DFT results

When the reaction PH3(g) + H* → PH2* + H2(g) (exchange with a surface group; the two bonds swap partners) at a surface Si atom on H-terminated Si$_{0.75}$Ge$_{0.25}$(001)-(2×1), pseudomorphically strained to Si (−1.0%) (cell cross-section 2.36 nm² parallel to the surface) is calculated with transition-state theory on rev-vdW-DF2//r2SCAN+rVV10 (remark: not checked against measurements; one random arrangement of the alloy), the log10(rate/s⁻¹) per free site from the gas at 1 Torr, 400 °C is -10.6, the log10(rate/s⁻¹) per free site from the gas at 1 Torr, 600 °C is -7.5, the log10(rate/s⁻¹) per free site from the gas at 1 Torr, 800 °C is -5.4 and the log10(rate/s⁻¹) per free site from the gas at 1 Torr, 1000 °C is -4.0.